Computed values

At the DFT-r2SCAN level, the +2 charge state of the peroxide created when holes self-trap in an amorphous InGaZnO4 model cooled at 3 K/ps (charge +2, as a peroxide ion, with O bonded to Zn at 1.95 Å, In at 2.14 Å, and O bonded to Ga at 1.98 Å, In at 2.54 Å) (remark: a learned potential made the glass; the holes would rather be in the valence band) shows an O–O bond length of 1.488 Å, a harmonic wavenumber of the highest localised defect vibration (host immobilised) of 863 cm^-1 and a mean Bader charge on those oxygen atoms of -0.70 e.
According to DFT-r2SCAN, an interstitial O2 molecule in a-InGaZnO of composition In:Ga:Zn = 4:1:1 (charge -2, as a peroxide ion, with O bonded to Zn at 2.13 Å, In at 2.19 Å, and O bonded to In at 2.17 Å, In at 2.32 Å) (remark: a learned potential made the glass) has an O–O bond length of 1.485 Å, a harmonic wavenumber of the highest localised defect vibration (host immobilised) of 865 cm^-1 and a mean Bader charge on those oxygen atoms of -0.70 e.
According to DFT-r2SCAN, self-trapped holes (a peroxide at charge +2) in amorphous In-Zn oxide (In:Zn = 2:1) (charge +2, as a peroxide ion, with O bonded to Zn at 2.03 Å, Zn at 2.22 Å, In at 2.22 Å, and O bonded to Zn at 1.98 Å, In at 2.34 Å, Zn at 2.45 Å) (remark: a learned potential made the glass; the holes would rather be in the valence band) has an O–O bond length of 1.505 Å, a harmonic wavenumber of the highest localised defect vibration (host immobilised) of 815 cm^-1 and a mean Bader charge on those oxygen atoms of -0.71 e.
At the DFT-r2SCAN level, O interstitial in an amorphous In-Ga mixed oxide (In:Ga = 1:5 by moles of metal) (charge 0, as a peroxide ion, with O bonded to Ga at 1.93 Å, Ga at 2.01 Å, and O bonded to Ga at 1.94 Å, Ga at 2.18 Å) (remark: a learned potential made the glass) shows an O–O bond length of 1.461 Å, a harmonic wavenumber of the highest localised defect vibration (host immobilised) of 930 cm^-1 and a mean Bader charge on those oxygen atoms of -0.71 e.